{"formula": "intermediate of the gas-phase insertion Ti(N(CH3)2)2Cl2 + SiH2 → Ti(N(CH3)2)2(SiH2Cl)Cl", "case": "singlet spin state, has both the bonds the reaction breaks and those it forms, lies off the path", "xc": "ωB97M-V//ωB97X-D3(BJ)", "remark": "not checked against measurements", "enthalpy at 298 K relative to the separated reactants [kJ/mol]": -96.4}